Computed values

formula & space group & method & remark & result & experimental value \\
\hline
CaSnS$_3$ & C2/c, No. 15 & hybrid DFT (HSE06) & - & calculated electronic band gap 2.41 eV & CaSnS3 (orthorhombic, Pnma): band gap = 1.72 eV (film) \\
Sc2HCl & P3m1 & BEEF-vdW & - & volume per atom 16.8 Å³ per atom & - \\
Al$_6$C$_3$N$_2$ & R$\bar{3}$m, No. 166 & hybrid DFT (HSE06) & - & calculated minimum direct band gap 1.31 eV; theoretical density 3.05 g/cm3 & density = 3.076 g/cm³ (X-ray density, X-ray diffraction) \\
HF/trifluoroacetic acid at 175 °C and 3000 Pa & - & PBE-D3 & the pressure is the additive's, beside 1,000 Pa of HF & transition state energy E$_{TS}$ with the helper molecule on nitride -0.64 eV; fraction of the nitride etch rate due to the additive 0.98; TS energy of the additive-assisted pathway on oxide 0.03 eV; log10 of the selectivity ratio in favor of nitride 6.03 & - \\